Calculated properties

ZrPbPtS6 [P3m1] | rVV10 | volume: 22.3 Å³ per atom
rhombohedral CuAlSn2O6 [R3, No. 146] | MACE-MPA-0 (machine-learned potential) | formation energy: -1.78 eV per atom
tetragonal KAlO3 [P4mm, No. 99] | DFT (r2SCAN) | density of states within about 0.2 eV of the Fermi level: 1.379 states/eV per atom | Drude plasma energy (mean over directions): 2.651 eV | Drude plasma energy (in the basal plane): 3.238 eV | Drude plasma energy (along c): 0.327 eV | resistivity times mean free path, ρλ (mean over directions): 12.84 10⁻¹⁶ Ω m² | resistivity times mean free path, ρλ (in the basal plane): 8.763 10⁻¹⁶ Ω m²
MoWGe2Si2 [C2/m] | DFT (PBEsol) | computed band gap: 0.00 eV
trigonal CdZn3S3Te [P3m1, No. 156], +0.75% uniaxial strain parallel to [1-100] | hybrid DFT (HSE06) | lowest optical phonon at the zone centre (negative if imaginary): 40.52 cm⁻¹
trigonal K3H2F [P-3m1, No. 164] | DFT (r2SCAN) | mean electronic relative permittivity: 2.353 | long-wavelength refractive index (mean over directions): 1.534 | birefringence (extraordinary less ordinary index): -0.012
tetragonal Si4C3Ge [I-42m, No. 121], -0.8% uniaxial strain parallel to [001] | DFT-LDA | energy relative to the unstrained cell: 0.617 meV/atom | uniaxial stress, positive in tension: -1.766 GPa
NiAs-type PtSn [P63/mmc] | rSCAN | computed band gap: 0.00 eV [experiment: band gap 0 eV (B8_1, a metal, no gap)]